DFT results

LiNbPtZn (F-43m, no. 216) / DFT (PBEsol) / heat of formation: -0.5 eV atom⁻¹
BaEu4Cd (P4/mmm, no. 123), in the unit cell of BaEu4Y / DFT (PBEsol) / ⟨d_NN⟩: 3.574 Å / Cd-site bond length averaged over the 12 nearest neighbours: 3.489 Å
Na2ScCl5 (P4/mmm, no. 123) / r2SCAN+D3(BJ)-ATM+SOC / average volume per atom: 29 Å3/atom
SrTi2Pt2 (I4/mmm, no. 139), in the unit cell of SrZr2Pt2 / DFT (r2SCAN) / ⟨d_NN⟩: 2.841 Å / Ti-site bond length averaged over the 4 nearest neighbours: 2.656 Å
CdMg2Se2Te (Cmc2_1, no. 36) / DFT (r2SCAN) / lowest Γ-point phonon frequency excluding acoustic modes (imaginary reported as negative): 41.27 cm^-1 / Tr(κ_L)/3 at room temperature: 5.002 W m⁻¹ K⁻¹ / direction-averaged lattice contribution to the thermal conductivity at room temperature with every element isotopically pure: 5.142 W m⁻¹ K⁻¹
Ni3In (Pm-3m), +2.4% uniaxial strain along [001] / MACE-MPA-0 (machine-learned potential) (remark: without LO-TO splitting) / ω_max(Γ): 229 cm^-1
RbAgBr2 (P4/nmm), on the lattice of CsAgBr2 / DFT (PBEsol) / lowest Γ-point phonon frequency excluding acoustic modes (imaginary reported as negative): 23.04 cm^-1 / relative permittivity ε_r (electronic contribution, averaged over directions): 3.561 / long-wavelength refractive index n_∞ averaged over polarisation directions: 1.887 / n_e − n_o: -0.097
Ti2Pt2Pd2InAl (P-4m2, no. 115) / DFT (PBEsol) / heat of formation: -0.8 eV atom⁻¹